DFT results

| Crystal | Space group | System | Method | WF [eV] |
|---|---|---|---|---|
| LaPt₂Ga(11-20) slab | P6₃/mmc, #194 | 10.9 Å thick layer | vdW-DF-C09 | 3.45 |